When CrF4O2 (P-1) is calculated with hybrid DFT (HSE06), the calculated least direct gap is 0.78 eV.
We ran DFT (r2SCAN) on BaO3SrZn (Cmcm) and found that its volume is 17.8 Å³/atom.
We ran DFT (r2SCAN) on AuGaPd (P-62m) and found that its electrons per atom (filled shells, Pd 4d) is 9.3, its band centre from the Fermi level (filled shells, Pd 4d) is -3.22 eV, its electrons per atom (filled shells, Au 5d) is 9.6, its band centre from the Fermi level (filled shells, Au 5d) is -4.87 eV, its electrons per atom (filled shells, Ga 4s) is 1.3 and its band centre from the Fermi level (filled shells, Ga 4s) is -7.02 eV.
We ran hybrid DFT (HSE06) on Ni5SiTi (P4/mmm) and found that its calculated band gap is 0.00 eV.
When Ga2IrLi2RhTi2 (P-4m2) is calculated with DFT (r2SCAN), the formation energy is -0.68 eV/atom.
We ran r2SCAN+U+rVV10 shifted to the HSE06 gap on CoSeO3·H2O (P21/c) and found that its onset of direct absorption at 1 per μm is 4.75 eV, its calculated onset above band gap is 0.10 eV, its onset of direct absorption at 10 per μm is 5.57 eV, its direct absorption at 589 nm is 0.00 per μm and its efficiency of an ideal solar cell 0.5 μm thick by direct absorption is 0.0 %.
When C15H17NO (P2_1) is calculated with r2SCAN+rVV10, the mean Bader basin volume (C) is 10.0 Å³, the mean Bader basin volume (H) is 6.6 Å³, the mean Bader basin volume (O) is 19.3 Å³ and the mean Bader basin volume (N) is 10.5 Å³.
When F6SnTl2V (Pmmn) is calculated with r2SCAN+U, the nearest neighbours (V–F) is 2.04 Å, the nearest neighbours (Sn–F) is 2.09 Å and the nearest neighbours (Tl–F) is 2.57 Å.